SrMgZnAgSi2 in Cm was studied in r²SCAN, where its density of states within about 0.4 eV of the Fermi energy equals 0.313 states/eV per atom. Within r²SCAN, Pd3PtNi4Ge2Si2 in I4mm is found to have a density of states within about 0.4 eV of the Fermi energy of 0.188 states/eV per atom, a max. Γ phonon freq. (computed cell) of 426.3 cm-1 and a Pt2Ni2GeSi–Pd2Ni2GeSi mixing energy (P4mm endmembers as reference) of -2.197 meV/atom. Ti3Nb2AlRu6 in C2/m was studied in BLYP, where its density of states within about 0.4 eV of the Fermi energy equals 0.579 states/eV per atom. MnPd in P4/mmm was studied in LDA, where its density of states within about 0.4 eV of the Fermi energy equals 0.669 states/eV per atom and its largest on-site spin moment equals 3.395 μB. When MnPd (CuAuI type, P4/mmm) is measured, the ordered moment is 4.4 μB (for Mn, 298 K, neutron diffraction). NbCo2 in Fd-3m was studied in HSE06, where its density of states within about 0.4 eV of the Fermi energy equals 0.875 states/eV per atom. SnGe5P6 in Cm (at 6 GPa) was studied in LDA+SOC, where its density of states within about 0.4 eV of the Fermi energy equals 0.125 states/eV per atom. HfMo3S6Te2 in P3m1 was studied in r²SCAN+D3(BJ), where its density of states within about 0.4 eV of the Fermi energy equals 0.176 states/eV per atom. Within TM, La3Y3Zn3AlTl2 in Imm2 is found to have a density of states within about 0.4 eV of the Fermi energy of 0.772 states/eV per atom.